Simulation summary

Q: What does HSE06 give for RuNaRb2Br6 (P2_1/c)?
A: The theoretical electronic band gap is 1.94 eV.